RPBE on r2SCAN geometries run on TiSi2 (Fddd), K migration by the vacancy mechanism, on Si's site, paired with a vacancy of Si, axes a < b < c (remark: not checked against measurements; activation energies built on it missed their lab check) finished: migration barrier (along [1-10]) = 1.89 eV, upper bound on the migration barrier (in all three dimensions) = 1.97 eV, top of the highest hop in which the guest moves (above the lowest guest-vacancy pair) = 1.62 eV
transition-state theory with Eckart tunneling on ωB97M-V//ωB97X-D3(BJ) run on gas-phase abstraction Ni(EtCp)2 + CH3 → Ni(cyclo[C(CHCH3)CHCHCHCH])(EtCp) + CH4 (remark: not checked against measurements; spin-contaminated; part of the path wasn't followed, so the barrier may be higher) finished: log10 of the rate constant in cm³ molecule⁻¹ s⁻¹ (100 °C, high-pressure limit) = -17.3, log10 of the rate constant in cm³ molecule⁻¹ s⁻¹ (200 °C, high-pressure limit) = -16.6, log10 of the rate constant in cm³ molecule⁻¹ s⁻¹ (300 °C, high-pressure limit) = -16.1, log10 of the rate constant in cm³ molecule⁻¹ s⁻¹ (400 °C, high-pressure limit) = -15.6
PBEsol ΔSCF on HSE06 geometries run on SiO2/Si(001) stack stretched biaxially by 1.5%, Si atom (bonded to 3 Si at 2.37 to 2.48 Å; 2.1 Å from the defect's centre; 8.6 Å into the Si from the interface) at a Si vacancy (charge +1; spin moment 1 μB; 7.6 Å into the Si from the interface) in a stack (remark: atoms' shifts narrowly missed their lab check; one small model of the interface; the mean of any spin-split line; the frozen core made Si's shifts 12% too large in test molecules) finished: core-level Si 2p binding-energy shift (relative to the mean line inside the Si without the defect) = 0.38 eV
r2SCAN on r2SCAN+rVV10 geometries run on hydroxylated monoclinic HfO2(-111), with 2.3 terminal OH, 2.3 bridging OH and 2.3 H2O per nm², reacted acetylacetone (enol) (split into C5H7O2 (on Hf) and H (on O)), coverage 0.76 per nm² (remark: other products may be lower) finished: shift of the vacuum level by the adsorbate (relative to the adsorbate-free surface) = -0.52 eV
r2SCAN+rVV10 run on metal-ferroelectric-metal stack of (001)-oriented P4mm PbTiO3 and Cu(001) electrodes at zero bias, t = 17 cation planes, TiO2 termination, face-centred cubic Cu electrodes at the film's in-plane lattice constant, abrupt monodomain slab (remark: this method missed its lab check; the electrode is strained by up to 8.7%; carriers spilled into the film in r2SCAN+rVV10, so barriers and fields reflect a pinned band edge, not the interface; includes any change in the interface's bonding) finished: change in the electron barrier on polarization switching (pointing away from the electrode minus toward it) = 1.04 eV, effective screening length = 0.070 Å
r2SCAN+rVV10 run on H-Ge(111) surface with each top Ge atom singly terminated, etch step (*Ge)3GeCl + Cl2(g) → (*Ge)2GeCl2 + *GeCl (Cl2 breaking the Ge-Ge back bond), cell area 1.25 nm² finished: zero-point correction to the activation barrier (from the adsorbed state) = -0.01 eV, zero-point correction to the transition-state energy (relative to the separated reactants) = 0.00 eV, zero-point correction to the adsorption energy before reaction = 0.01 eV
HSE06 on r2SCAN geometries run on a-In–Ga–Zn–O with cation ratio In:Ga:Zn = 1:4:1, O atom (bonded to 1 In, 2 Ga and 1 Zn; 3.68 Å from the defect) at an O vacancy (charge +2; the missing O was bonded to 2 Ga and 1 Zn; nearest metals Ga at 2.0 Å, Ga at 2.3 Å, Ga at 2.6 Å, Zn at 2.7 Å and In at 3.4 Å) (remark: such values missed their lab check; a learned potential made the glass; includes a lasting rearrangement of the glass) finished: quadrupole coupling C_Q of ¹⁷O = -2.33 MHz
r2SCAN+rVV10 on rescaled r2SCAN geometries run on W (Pm-3n, no. 223), one chlorine atom captured by a single vacancy, the lowest of the inequivalent W sites, equilibrium vacancy concentration, 1 bar each of HCl and H2, compound formation suppressed (remark: not checked against measurements) finished: log10 of the solubility in Cl atoms per host atom (100 °C) = -76.9, log10 of the solubility in Cl atoms per host atom (400 °C) = -44.6, log10 of the solubility in Cl atoms per host atom (800 °C) = -29.5
LAK with a full core hole on r2SCAN geometries run on amorphous In-Ga oxide (In:Ga = 1:5), O atom (neighbours Ga at 1.85 Å (which has 4 O), Ga at 1.93 Å (5 O), Ga at 1.96 Å (5 O)), defect-free, quenched sample 1, 1 eV broadening, energy scale calibrated to ZnO's measured peak (remark: not checked against measurements; a learned potential made the glass) finished: peak cross-section of the O K-edge absorption (1st of 3 peaks) = 1.36 Mb, peak cross-section of the O K-edge absorption (2nd of 3 peaks) = 0.70 Mb, peak cross-section of the O K-edge absorption (3rd of 3 peaks) = 0.56 Mb
r2SCAN+rVV10 run on α-AlF3(01-12) at its sixfold site, top Al atom (originally bonded to 6 F) carrying 2 C2H5 (the surface has 2 F fewer), 1.92 nm² cell (remark: a state may be metastable) finished: Bader charge of the Al atom = 2.50 e, total Bader charge of the ligands = -1.46 e, outward displacement of the Al atom = 0.95 Å, length of the Al atom's shortest bond to the surface = 1.79 Å, number of the Al atom's remaining bonds to the surface = 3
r2SCAN+rVV10//rev-vdW-DF2 run on atomic H on the (110) facet of CoAl terminated by both Al and Co, precovered with 3.3 N(CH3)2 per square nanometre, supercell area of 0.91 nm² (remark: the same calculation in rev-vdW-DF2 missed its lab check on clean surfaces; the slab's lower magnetic state isn't used) finished: formation energy (against H2(g)) = -0.90 eV, change in adsorption energy from the clean surface (positive if weaker) = -0.05 eV
r²SCAN run on amorphous In-Ga-Zn oxide (In:Ga:Zn = 3:2:1), In atom (bonded to 5 O; 3.61 Å from the defect) at an O vacancy (charge +2; the missing O was bonded to 1 In, 1 Ga and 2 Zn; nearest metals In at 2.2 Å, Zn at 2.3 Å, Ga at 2.5 Å, Zn at 2.6 Å and In at 3.6 Å) (remark: not checked against measurements; a learned potential made the glass; includes a lasting rearrangement of the glass; without the cell's charged background, about 0.2 eV higher per unit of positive charge; with the core hole its sign may differ) finished: initial-state In 1s binding-energy shift (relative to its element's mean in the defect-free film) = -0.06 eV, initial-state In 1s binding-energy shift (relative to the same atom without the defect) = 0.05 eV
r2SCAN molecular dynamics run on WSe2, recoiling Se atom, 2H polytype, bonded to 3 W, 150-atom cell at 0 K, at r2SCAN+rVV10's lattice, kicked about 3° off [000-1], 128° from pointing at a bonded neighbour, on a line that passes 0.2 Å from the W atom 4.9 Å ahead finished: greatest kinetic energy of any other atom (after a recoil of 20.6 eV) = 2.2 eV, greatest kinetic energy of any other atom (after a recoil of 24.8 eV) = 4.0 eV, greatest kinetic energy of any other atom (after a recoil of 29.7 eV) = 6.8 eV, greatest kinetic energy of any other atom (after a recoil of 35.7 eV) = 10.8 eV, greatest kinetic energy of any other atom (after a recoil of 42.8 eV) = 16.0 eV, greatest kinetic energy of any other atom (after a recoil of 46.9 eV) = 19.2 eV
HSE run on rutile SnO2 (P42/mnm), Rh on Sn's site, in its lowest form at each charge (remark: not checked against measurements) finished: change in formation energy at a hydrostatic volume change of -1.5% (charge -1, Fermi level at the valence band top) = -44 meV, change in formation energy at a hydrostatic volume change of +1.5% (charge -1, Fermi level at the valence band top) = 40 meV, change in formation energy at -2% biaxial strain in the (001) plane (charge -1, Fermi level at the valence band top) = -67 meV, change in formation energy at +2% biaxial strain in the (001) plane (charge -1, Fermi level at the valence band top) = 68 meV, change in formation energy at -1% strain under uniaxial stress along [100] (charge -1, Fermi level at the valence band top) = -5 meV, change in formation energy at +1% strain under uniaxial stress along [100] (charge -1, Fermi level at the valence band top) = 8 meV
r2SCAN+rVV10 run on single Sn atom adsorbed on clean MgO(100) (remark: this method missed its lab check on barriers; a lower route may have been missed; assumes that the spin changes freely along the path) finished: hopping diffusion barrier in the easiest direction = 0.762 eV
r²SCAN run on zinc-blende ZnS, interstitial H, charge -1, C2v symmetry, local vibrational mode: the highest of 3 finished: share of the mode's kinetic energy (on the defect's H) = 0.99, angle of the motion from a ⟨110⟩ direction (for the defect's H) = 0 degrees
optB88-vdW//rev-vdW-DF2 run on Si2Cl6* dissociation to SiCl2SiCl3* + Cl* on the Co/Si termination of CoSi(100), EtCp-precovered at 1.9 nm⁻², supercell area of 1.56 nm² (remark: the same calculation in rev-vdW-DF2 missed its lab check on clean surfaces' barriers) finished: activation barrier from the adsorbed reactant = 0.05 eV, energy of the transition state relative to the gas-phase reactant = -1.63 eV
RPBE run on Mg diffusing along the Cu(111)/TiN(111) CSL interface (Ti termination), 4:3 coincidence cell, rotation angle 30°, TiN strained by -2.4% and -2.4% (remark: the same calculation in r2SCAN missed its lab check; an idealized interface) finished: segregation energy from its most stable site in bulk Cu (negative if bound) = -0.06 eV
HSE run on β-Si3N4 (P6_3/m, no. 176), Tc substituting for Si, charge -2, spin 1/2, about C1 symmetry, nucleus: Si with 4 N at 1.64 to 1.77 Å, 3.03 Å from the atom with the most spin (remark: the isotropic part lacks core polarization) finished: isotropic ²⁹Si hyperfine coupling a = -13.4 MHz, axial ²⁹Si hyperfine coupling b (A∥ = a + 2b) = -1.17 MHz
LAK on r2SCAN geometries run on Zn2SnO4 (P4122) with Zr replacing 6.25% of the Zn atoms, i.e. 1.5×10²¹ Zr atoms per cm³, neutral dopant in a periodic supercell, site coordinated by 6 O, undoped r2SCAN lattice parameters, site symmetry 2, without SOC (remark: the same calculation in HSE06 missed its lab check; another form is close in energy, and other methods may prefer it) finished: calculated change in the band gap (undoped host with as many electrons in jellium) = -0.019 eV, rise of the absorption edge (undoped host with as many electrons in jellium) = 1.898 eV, optical effective mass (undoped host with as many electrons in jellium) = 0.570 m_e, unscreened plasma energy (undoped host with as many electrons in jellium) = 2.73 eV
RPBE on r2SCAN geometries run on W2C (P-31m, no. 162), Os substituting for W (remark: not checked against measurements) finished: solution energy (against bulk Os and bulk W) = 1.10 eV
r²SCAN run on diamond cubic Si (Fd-3m), Ga on Si's site next to Ga on Si's site, net spin 1 μB at charge -1 and 0 μB at charge -2 (remark: the pair isn't bound at some charges; such barriers missed their lab check, and real ones can be far lower) finished: classical capture barrier from the configuration-coordinate curves (electron capture at charge -1) = 0.01 eV, Marcus capture barrier (electron capture at charge -1) = 0.01 eV, Marcus capture barrier (hole capture at charge -2) = 0.37 eV
HISS run on a Ge vacancy near the interface of GeO2 on Ge(001), 5.1 Å into the Ge from interface 1, at a site bonded to 4 Ge (remark: one site in one model; not converged with the cell's size; the same calculation in HSE06 missed its lab check) finished: effective correlation energy U (charge 0) = 0.56 eV, effective correlation energy U (charge -1) = 0.09 eV, effective correlation energy U (charge -2) = 0.51 eV
r2SCAN on HSE06 geometries run on antiferrodistortive TiSrO3, Ru substituting for Ti, charge +2, spin 1, about C1 symmetry, nucleus: O with 1 Ti at 1.96 Å, 1 Ru at 1.97 Å and 2 Sr at 2.72 to 2.76 Å, 1.97 Å from the atom with the most spin (remark: some of the distortion may be the host's own) finished: quadrupole coupling eQVzz/h of ¹⁷O = -4.08 MHz, net spin on the atom (in its Voronoi cell) = 0.093 electrons